DFT results

PtTi2Te4 [P21/m]; r2SCAN+rVV10; V/N: 25.4 Å³/atom
ZrPb3O5 [No. 14]; r2SCAN+rVV10; V/N: 17.1 Å³/atom
Lu2Sc6AlN9 [R-3]; HSE06; V/N: 11.5 Å³/atom
CuSiO [No. 17]; r²SCAN; V/N: 13.0 Å³/atom